DFT results

tetragonal LiCu2SbS4 (I-42m) / HSE12 / minimum optical phonon frequency ω_min at the Γ point (imaginary modes negative): 77.48 1/cm
Sn3TeSe5 (R3), +1.5% biaxial strain in the (0001) plane / LDA (VWN) (remark: doubtful: the gap is so narrow that the bands may be crossed or inverted) / theoretical Eg (direct): 0.388 eV
triclinic NbSe2IBr (P-1) / HSE06+D3(BJ) / enthalpy of formation: -0.9 eV per atom
trigonal V6CN2 (P-31m), at the lattice parameters of Ta6CN2 / WC / density of states within about 0.2 eV of the Fermi energy: 0.794 states/eV per atom
tetragonal ZrO2 (zirconia) (P42/nmc), [100] axis strained by +3%, remaining dimensions unchanged / rigid-ion Morse (force field) (remark: doubtful) / strain energy per atom: 14.49 meV atom⁻¹ / stress along the uniaxial loading direction (positive for tension): 13.51 GPa
hexagonal Zr4AlAsN2 (P-6m2) / MS-B86bl / enthalpy of formation: -1.2 eV per atom
rhombohedral La2SH4 (R-3m) / TM / hole conductivity effective mass (directional harmonic mean): 0.354 m₀
tetragonal potassium indium hydride (K2InH5) (P4/mmm) / DFT-PBEsol / minimum optical phonon frequency ω_min at the Γ point (imaginary modes negative): 69.10 1/cm